Calculations on Al$_2$CaGa$_2$O$_7$ [P-1, triclinic] with DFT (PBE) yield a calculated VBM–CBM gap of 3.20 eV. Calculations on a 2D slab of Mo$_2$S$_5$Se$_3$W$_2$ [Cm, monoclinic] (1L) with optB88-vdW (remark: doubtful) yield an E$_{vac}$ − E$_{CBM}$ of 3.85 eV. With HSE06@PBE, we obtain for BiCdClO$_2$ [P2$_1$/m, monoclinic] a calculated VBM–CBM gap of 4.01 eV. With DFT (PBEsol), we obtain for a neutral Ni vacancy in Ni4CuAl5 [P4/m] (30-atom cell) a near-Fermi-level density of states (DOS, window half-width ≈ 0.4 eV) of 0.352 states/eV per atom. Calculations on a Te dopant on an I site ($\mathrm{Te_{I}}$) in AgCu$_3$I$_4$ [P-43m, cubic] (dopant: Te, 12.5%) with DFT (PBE) yield a calculated widest DOS gap near the Fermi level E$_F$ of 1.069 eV and a calculated electronic gap between occupied and empty levels of 0.000 eV. Calculations on a sheet of Hf2ZrTaSe8 [C2/m] (1 layer) with PET-MAD-S 1.6 (machine-learned potential) (remark: doubtful: it includes the strain energy of another functional's geometry) yield a formation enthalpy of -1.36 eV/atom. With DFT (PBE), we obtain for pyrite-type FeSe$_2$ (001) (slab thickness = 5.7 Å) (remark: doubtful) an E$_{vac}$ − E$_{CBM}$ of 4.29 eV. In the lab, La2O3 (C-form, Ia-3) shows an optical gap of 5.6 eV (film, onset of strong absorption, UV absorption edge). With HSE06@PBE, we obtain for the (0001) surface of hexagonal La2O3 [P-3m1] (6.0 Å film) a calculated E$_g$^dir of 5.519 eV. With DFT (PBEsol), we obtain for a Cu dopant on a Zn site ($\mathrm{Cu_{Zn}}$) (site 2 of 2) in CdMgO$_6$Zn$_4$ [Pmm2, orthorhombic] (1 of 8 replaced) a total spin magnetic moment of the cell of 0.999 Bohr magnetons and a largest atomic spin magnetic moment of 0.559 Bohr magnetons. Calculations on a neutral As-on-Ga antisite ($\mathrm{As_{Ga}}$) (site 3 of 5) in AlAs$_6$Ga$_5$ [P3m1, trigonal] (relative to the pure elements, supercell of 36 atoms) with DFT (PBEsol) (remark: doubtful) yield a defect formation energy of 1.91 eV. Calculations on a sheet of Si3H with hybrid DFT (HSE06) yield a calculated VBM–CBM gap of 1.79 eV. Calculations on Co$_3$IrW$_2$ [R-3m, rhombohedral] with PET-OMat-S (machine-learned potential) yield a mean atomic volume of 12.9 Å³ per atom. Calculations on TaNbCN [P-6] with DFT (r2SCAN) yield a formation enthalpy of -0.84 eV/atom. Calculations on a neutral Se-on-W antisite ($\mathrm{Se_{W}}$) (site 1 of 4) in SSe$_7$W$_4$ [P3m1, trigonal] (relative to the pure elements, supercell of 36 atoms) with PET-OMat-S+D3(BJ) (machine-learned potential) yield a defect formation energy of 4.63 eV. Experimentally, AlN (P63mc) has a formation enthalpy of -318 kJ/mol (298.15 K). With DFT (PBEsol), we obtain for AlN [F-43m] a formation enthalpy of -1.43 eV/atom. Calculations on Cd$_3$MgO$_4$ [Cmc2$_1$, orthorhombic] with AM05 yield a m$_e$* of 0.14 mₑ. Calculations on a neutral Hf-on-Zr antisite ($\mathrm{Hf_{Zr}}$) in HfN$_2$Zr [P4/nmm, tetragonal] (simulation box of 32 atoms) with DFT (PBEsol) yield a near-Fermi-level density of states (DOS, window half-width ≈ 0.4 eV) of 0.311 states/eV per atom. Experimentally, MgO3Si (enstatite, Pbca) has a band gap of 8.8 eV (300 K, normal-incidence specular reflectance). With PBE0, we obtain for LiNbO3-type MgO$_3$Si a calculated VBM–CBM gap of 8.14 eV. With DFT (PBEsol), we obtain for the (101) surface of Gd2BiO2 [I4/mmm] (3.7 Å film) a calculated VBM–CBM gap of 0.00 eV. With PET-OMAD-S (machine-learned potential), we obtain for AsIn$_3$PSb [Imm2, orthorhombic] a formation enthalpy of -0.13 eV/atom. With SevenNet-l3i5 (machine-learned potential), we obtain for a Sc dopant on a Ti site ($\mathrm{Sc_{Ti}}$) (next to 10 Pd and 4 Ti) in Pd$_5$Ti$_3$ [P4/mmm, tetragonal] (1 of 12 replaced) a substitution energy of -0.68 eV. Calculations on a Cd dopant on a Ca site ($\mathrm{Cd_{Ca}}$) in CaGe$_2$ [P-3m1, trigonal] (1 of 9 replaced) with DFT (PBE) (remark: doubtful) yield a substitution energy of 1.84 eV. Calculations on a (100) film of TaW (about 11 Å thick, with Nb for the outermost Ta) with DFT (PBE) yield a work function φ of 3.95 eV. As measured, bulk O2Zr (phase not stated) has a band gap of 5.8 eV (indirect). Calculations on ferroelectric orthorhombic O$_2$Zr (100) (slab thickness = 5.3 Å) with HSE06@PBE yield a calculated VBM–CBM gap of 5.62 eV. Calculations on C$_2$GeSi$_2$Sn [P3m1, trigonal] with PET-OMat-S (machine-learned potential) yield a bulk modulus B of 109 GPa. Calculations on a slab model of the (110) surface of PbS (roughly 8 Å in thickness, outermost Pb sites occupied by Ge) with DFT (LDA) yield an E$_{vac}$ − E$_{CBM}$ of 4.77 eV. With DFT (PBEsol), we obtain for AuCdSn$_2$ [P-3m1, trigonal] (remark: without LO-TO splitting) a highest optical phonon frequency at Γ of 164 cm^-1. With DFT (LDA), we obtain for AgNi (10-10) [R-3m, rhombohedral] (slab thickness = 4.7 Å) a calculated VBM–CBM gap of 0.00 eV. Calculations on a Cd dopant on a Bi site ($\mathrm{Cd_{Bi}}$) in BiCu$_2$Sb [P-6m2, hexagonal] (25% Cd doping, -2% biaxial strain in the (0001) plane) with DFT (PBE) yield a near-Fermi-level density of states (DOS, window half-width ≈ 0.4 eV) of 0.357 states/eV per atom. Measurements on S2Sn (P-3m1) find a band gap of 2.28 eV (single crystal, p-type, halogen-free vapor transport, 5% excess sulfur). With r²SCAN+D3(BJ), we obtain for an Al dopant on a Sn site ($\mathrm{Al_{Sn}}$) in 1T-S$_2$Sn (1-in-9 doping, with -1.2% equibiaxial strain parallel to (0001)) a calculated widest DOS gap near the Fermi level E$_F$ of 1.353 eV and a calculated electronic gap between occupied and empty levels of 0.000 eV. With MACE-MPA-0 (machine-learned potential), we obtain for AlAs$_2$In$_2$Sb [P3m1, trigonal] a formation enthalpy of -0.23 eV/atom. Calculations on GaGePt$_{12}$Sn$_2$ [I4/mmm, tetragonal] with DFT (PBEsol) yield a near-Fermi-level density of states (DOS, window half-width ≈ 0.4 eV) of 0.389 states/eV per atom.